{"formula": "gaseous Hf(SH)3", "case": "name: tris(sulfanyl)hafnium", "xc": "binary-encounter-Bethe (BEB) theory on Hartree-Fock orbitals with an ωB97M-V threshold", "remark": "not checked against measurements; Hartree-Fock's electronic state may differ from DFT's", "electron-impact total ionization cross section (TICS) at 50 eV [Å²]": 16.0, "electron-impact total ionization cross section (TICS) at 70 eV [Å²]": 16.1, "electron-impact total ionization cross section (TICS) at 100 eV [Å²]": 15.1, "electron-impact total ionization cross section (TICS) at 200 eV [Å²]": 11.3, "electron-impact total ionization cross section (TICS) at 500 eV [Å²]": 6.38, "electron-impact total ionization cross section (TICS) at 1000 eV [Å²]": 3.80}